Computed values

At the r2SCAN meta-GGA level, AlAs (F-43m) (in compression along [111], other stresses relaxed) (remark: past the first instability in r2SCAN) shows a true stress in compression at 20% strain of 25.4 GPa, a true stress in compression at 22% strain of 26.2 GPa, a true stress in compression at 23.1% strain of 26.4 GPa, a true stress in compression at 24% strain of 26.4 GPa, a true stress in compression at 25% strain of 26.0 GPa and a true stress in compression at 26% strain of 25.1 GPa.
According to RPBE, TaAl3 (I4/mmm) (D022 structure, in compression along [110], other stresses relaxed) has a true stress in compression at 12% strain of 58.7 GPa.
According to r2SCAN meta-GGA, Ru (Fm-3m) (in compression along [111], other stresses relaxed) has a true stress in compression at 0.8% strain of 5.00 GPa, a true stress in compression at 2% strain of 13.0 GPa and a true stress in compression at 4% strain of 28.0 GPa.
According to GGA-PBEsol, SiC (F-43m) (in compression along [111], other stresses relaxed) has a true stress in compression at 12% strain of 72.1 GPa, a true stress in compression at 14% strain of 83.1 GPa, a true stress in compression at 16% strain of 93.1 GPa, a true stress in compression at 18% strain of 102.1 GPa, a true stress in compression at 20% strain of 108.9 GPa and a true stress in compression at 22% strain of 113.5 GPa.